crystal & space group & case & functional & remark & result \\
\hline
In-Ga-Zn oxide (amorphous, 1:3:6 metal atomic ratio) & - & In atom (bonded to 5 O and 1 H; to 6 O without the defect; 1.94 Å from the defect) at an O vacancy holding one H (charge -1; as H on metal; the missing O was bonded to 3 In and 1 Zn; nearest metals In at 2.1 Å, Zn at 2.3 Å, In at 2.4 Å, In at 2.4 Å and In at 3.1 Å) & r2SCAN & such values missed their lab check, which had only other elements; a learned potential made the glass; it may ionize in a larger cell; metals trap two of the electrons, and in HSE06 such forms are almost never as stable as charge +1 & C_Q(¹¹⁵In) 242 MHz; EFG tensor asymmetry 0.42 \\
Rh & Fm-3m & N-N pair (interstitial N), 108-site supercell & RPBE on rescaled r2SCAN geometries & not checked against measurements & binding energy (most stable structure identified, positive for attraction and negative for repulsion) -0.012 eV \\
decomposition of adsorbed Mo(NH$_3$)(PF$_3$)$_4$ to adsorbed Mo(NH$_3$)(PF$_3$)$_3$ and PF$_3$ over the Mo/N-terminated (001) surface of β-Mo$_2$N & - & - & harmonic transition-state theory on optB88-vdW//rev-vdW-DF2 & the same calculation in rev-vdW-DF2 missed its lab check on barriers; only an estimate, as no saddle converged & log10 of the forward rate coefficient in s⁻¹ at 200 °C 9.3; log10 of the forward rate coefficient in s⁻¹ at 300 °C 9.8; log10 of the forward rate coefficient in s⁻¹ at 400 °C 10.1; log10 of the backward rate constant in site⁻¹ s⁻¹ at 300 °C and unit coverages -1.8 \\
In-substituted wurtzite GaN (16.7% cation-site substitution) & - & (0001) epitaxial film, -3% biaxial strain, alloy modeled by one Ga$_{40}$In$_8$N$_{48}$ SQS, polarization reversal of 48 formula units along the lowest path found without constraints & LDA & not checked against measurements & polarization switching barrier 136.0 meV per formula unit \\
HfSiO4 & I41/amd & Co on Hf's site, charge -1, spin 2, about C2v symmetry & HSE06 & - & total net spin on cobalt atoms 3.27 electrons; total net spin on hafnium atoms 0.00 electrons; total net spin on oxygen atoms 0.70 electrons; total net spin on silicon atoms 0.02 electrons \\
the hcp Ru(0001) / L12 Zr3Al(111) junction & - & listed from the bottom up, matched at 16:3 surface cells, strained by up to 0.4%, each crystal's close-packed rows turned from the last one's by 30° & LAK + Landauer transport & the same calculation in r2SCAN missed its lab check on sharp joins of pure metals; an idealized interface & area-specific resistance 1.71 fΩ m²; average reflection probability R for electrons incident from the lower Ru side 80.3 %; ⟨R⟩ from the top Zr$_3$Al side 33.9 %; G/A (Landauer) 0.3337 ×10¹⁵ S/m² \\
reaction Co(Me-amd)2* → Co(CH3NC(CH2)NCH3)(Me-amd)* + H* on Si-terminated CoSi2(111) precovered with 6.1 Co per nm² & - & 1.49 nm² cell, Me-amd: N,N'-dimethylacetamidinate & harmonic transition-state theory on RPBE//rev-vdW-DF2 & the program warned about an electronic state; may be too fast, as any rise to the separated fragments isn't counted & log10 of the forward rate coefficient in s⁻¹ at 200 °C 5.6; log10 of the forward rate coefficient in s⁻¹ at 300 °C 6.8; log10 of the forward rate coefficient in s⁻¹ at 400 °C 7.6; log10 of the reactive sticking probability at 300 °C -6.9 \\
bare Mo(110) surface & - & band of the rock of CH3 bonded to C (the highest in wavenumber of 3 such; one mode per cell) at the reacting site after the step AlMe2(OiPr) → AlMe(OiPr)* + Me*, 1.1 nm² surface cell & rev-vdW-DF2 & not checked against measurements; the product may have lower forms & integrated IR absorption intensity per cell, polarised along the surface normal 5.8 km/mol \\
non-crystalline In-Zn oxide of metal composition In:Zn = 2:1 & - & O atom (bonded to 2 In and 1 Zn; 3.50 Å from the defect) at an O vacancy holding one H (charge -1; as H on metal; the missing O was bonded to 3 In; nearest metals In at 1.8 Å, In at 2.1 Å, In at 2.7 Å, In at 3.5 Å and In at 3.6 Å) & r2SCAN & not checked against measurements; a learned potential made the glass; it may ionize in a larger cell; metals trap two of the electrons, and in HSE06 such forms are almost never as stable as charge +1; without the cell's charged background, about 0.2 eV higher per unit of positive charge; with the core hole its sign may differ & initial-state O 1s binding energy relative to the average for oxygen in the defect-free film -0.45 eV; defect-induced initial-state shift in the O 1s binding energy of the same atom 0.16 eV \\
interstitial H in amorphous In2O3 (in cells of 150 atoms) & - & number of atoms: 150, sample index: 4 & DD-PBE0 + transition-state theory with r2SCAN prefactors & a learned potential made the glass; the activation energy is too high, to judge by measurements on In-Ga-Zn oxides & log10 of the defect diffusion coefficient in cm²/s for charge state +1 at 100 °C -17.7; log10 of the defect diffusion coefficient in cm²/s for charge state +1 at 200 °C -14.2; log10 of the defect diffusion coefficient in cm²/s for charge state +1 at 300 °C -12.0; log10 of the defect diffusion coefficient in cm²/s for charge state +1 at 400 °C -10.5 \\
non-crystalline In-Ga oxide of metal composition In:Ga = 1:5 & - & Ga atom (bonded to 4 O; 3.18 Å from the defect) at an O vacancy holding one H (charge -1; as H on metal; the missing O was bonded to 1 In and 2 Ga; nearest metals Ga at 1.4 Å, Ga at 1.6 Å, In at 2.4 Å, Ga at 2.9 Å and Ga at 3.4 Å) & r2SCAN & not checked against measurements; a learned potential made the glass; metals trap two of the electrons, and in HSE06 such forms are almost never as stable as charge +1; without the cell's charged background, about 0.2 eV higher per unit of positive charge; with the core hole its sign may differ & initial-state Ga 1s binding energy relative to the average for gallium in the defect-free film -0.86 eV; defect-induced initial-state shift in the Ga 1s binding energy of the same atom -0.14 eV \\
β-Si$_3$N$_4$(0001) with NH$_2$ and NH coverages of 6.0 and 6.0 nm⁻² & - & band of the rock of NH2 bonded to two Si (one mode per cell) at the reacting site after the step N-MoCl4* + NH3 → N-MoCl3(NH2)* + HCl (earlier: MoCl5 binds at N-H and loses Cl as HCl; one surface proton had also moved), 1.5 nm² surface cell & PBEsol & not checked against measurements; the product may have lower forms & integrated IR absorption intensity per cell, polarised along the surface normal 4.2 km/mol \\
H-covered 3C-SiC(001)-2×1 & - & neutral B atom on C's site, 1.52 nm² cell & rev-vdW-DF2//r2SCAN+rVV10 & r2SCAN+rVV10 missed its lab check; a carrier lies partly on the slab's underside & segregation energy E(L2) − E(L8) -0.36 eV; segregation energy from the eighth atomic layer to the fourth atomic layer (between the dimer rows) (negative if favourable) 0.05 eV; segregation energy from the eighth atomic layer to the fourth atomic layer (under a dimer row) (negative if favourable) 0.20 eV; 8th-to-6th-layer segregation energy (negative if favourable) 0.15 eV \\
(0001)-oriented wurtzite Al$_{0.67}$Sc$_{0.33}$N between shorted (111)-oriented platinum electrodes & - & 8 cation planes thick, ordered alloy with zigzag chains of the rarer cation, fcc Pt strained to fit the film, abrupt single-domain model, polarized from bottom to top, with one N vacancy in the layer of cation plane 3 from the bottom, one per 55 Å², neutral cell & PBEsol on r2SCAN+rVV10 geometries & not checked against measurements & vacancy formation energy E$_f$ (N$_2$ reference at 0 K, no correction) 3.52 eV \\
alpha-quartz silica & - & pair made of sulfur incorporated on the oxygen sublattice and magnesium incorporated on the silicon sublattice, charge -1, spin 1/2, about C1 symmetry, nucleus: Mg with 3 O at 1.83 to 1.89 Å and 1 S at 2.53 Å, part of the defect, 2.53 Å from the atom with the most spin & PBEsol on HSE06 geometries & - & ²⁵Mg nuclear quadrupole coupling constant 25.4 MHz; Voronoi spin population of the atom -0.002 electrons \\
reaction SiF$_2$N(CH$_3$)$_2$* → N(CH$_3$)$_2$* + SiF$_2$* on Si/Ti-terminated C54-TiSi$_2$(131) (axes a < b < c) & - & - & rev-vdW-DF2 & this method missed its lab check & E$_a$ from the adsorbed reactant 0.51 eV \\
hydrogen interstitial near the interface between orthorhombic Hf$_{0.5}$Zr$_{0.5}$O$_2$(100) and amorphous SiO$_2$ & - & 6.2 Å inside o-Hf$_{0.5}$Zr$_{0.5}$O$_2$ from interface #2, 1 O neighbours at charge +1, 1 Hf and 1 Zr neighbours at charge -1 & r2SCAN & one site in one model; its depth differs with its charge; the same calculation in HSE06 missed its lab check & Fermi energy, from the orthorhombic Hf$_{0.5}$Zr$_{0.5}$O$_2$ VBM, at which charge states +1 and -1 are equally stable 3.05 eV \\
Ru & P63/mmc & ordered alloy with Ir on 1 of 16 Ru sites, neutral Ru15Ir cell of symmetry P-6m2, in tension along [0001], other stresses relaxed & r2SCAN & - & ε$_{trans}$ (⊥ load, ⊥ [2-1-10]) at ε$_{axial}$ = +11% -1.9 %; ε$_{trans}$ (⊥ load, ⊥ [2-1-10]) at ε$_{axial}$ = +12.5% -2.1 %; ε$_{trans}$ (⊥ load, ⊥ [2-1-10]) at ε$_{axial}$ = +15% -2.6 % \\
a free-standing (001) film of 2 cation layers cut from polar orthorhombic (Pca21) ZrO2 & - & polar axis c, 1×2 cell, with 1 × (O²⁻ added on the positive face and O²⁻ taken off on the negative face) per 53 Å² cell, faces named by its polarization as cut & r2SCAN+rVV10 & not checked against measurements; the film left that phase as it relaxed, and what it became depends on the search & surface excess energy per unit area relative to the parent crystal, averaged over both sides 1.391 J/m²; energy difference E − E$_m$ (m: bulk monoclinic P21/c phase) 1193.6 meV per cation; vacuum-level shift on going from the negatively to the positively polarised face 0.00 eV \\
CH$_3$CCH adsorbate on Al/Cu-terminated θ-phase CuAl$_2$(101) & - & - & detailed balance with unit sticking on r2SCAN+rVV10//rev-vdW-DF2 & the same calculation in rev-vdW-DF2 missed its lab check on binding energies & common logarithm of the desorption rate coefficient k$_{des}$ in s⁻¹ at 200 °C -4.7; common logarithm of the desorption rate coefficient k$_{des}$ in s⁻¹ at 300 °C -0.9; common logarithm of the desorption rate coefficient k$_{des}$ in s⁻¹ at 400 °C 1.8 \\
an α-In2Se3-type monolayer of Ga2SSe2 (S-Ga-Se-Ga-Se from the bottom) & - & the polar form is the one with its fourfold metal below, uniform polarization reversal at fixed lattice, starting with the fourfold metal below and sixfold above, s is the path length over all atoms & r2SCAN+rVV10 & not checked against measurements & signed height of the middle anion over the average metal z at s = 0.34 Å 0.35 Å; signed height of the middle anion over the average metal z at s = 0.67 Å 0.31 Å; signed height of the middle anion over the average metal z at s = 1 Å 0.25 Å; signed height of the middle anion over the average metal z at s = 1.33 Å 0.19 Å; signed height of the middle anion over the average metal z at s = 1.65 Å 0.12 Å; signed height of the middle anion over the average metal z at s = 1.97 Å 0.04 Å \\
Ir-Al compound IrAl & Pm-3m, No. 221 & randomly located nitrogen interstitial defects (N_i), c = 11.8/100 per lattice site, initialized at the position found in a DFT site search & PBEsol & the interstitials may not be on their most stable site; many interstitials left their starting site; not fully relaxed & N(E$_F$) 0.22 states/(eV atom) \\
wet-chemical Si-Ge bond oxidation in SiGe (SiH(GeH$_3$)(OH)-GeH$_3$ cluster) by aqueous H$_2$O$_2$ containing HF & - & stepwise oxidation mechanism, with 3 additional explicit waters, etchant as a preformed complex at 1 M & LC-ωPBE-D3(BJ)/SMD//B3LYP-D4 & this method missed its lab check & Gibbs free energy of the reactant complex relative to the separated reactants at 25 °C 15.6 kJ mol⁻¹; Gibbs energy change at 25 °C on going from the separated reactants to transition state 1 (Si-O formation accompanied by 5 H transfers) 61.5 kJ mol⁻¹; Gibbs free energy of the intermediate (adduct) relative to the separated reactants at 25 °C 43.7 kJ mol⁻¹; free energy of the second TS referenced to infinitely separated reactants (Ge–O forms, Si–Ge breaks, O–O breaks, 3 H transfers) at 25 °C 105.7 kJ mol⁻¹; ΔG$_{PC}$ relative to isolated reactants (T = 25 °C) -446.2 kJ mol⁻¹ \\
non-crystalline Ga-Zn oxide of metal composition Ga:Zn = 5:1 & - & Ga atom (bonded to 4 O; 3.01 Å from the defect) at an O vacancy with one H 3.9 Å away (charge -1; as H on metal; the missing O was bonded to 2 Ga and 2 Zn; the metals nearest to the vacant site are Ga at 1.4 Å, Ga at 1.7 Å, Ga at 2.1 Å, Ga at 3.0 Å and Ga at 3.6 Å) & HSE06 on r2SCAN geometries & such values missed their lab check; a learned potential made the glass; metals trap two of the electrons & ⁷¹Ga C_Q -12.2 MHz \\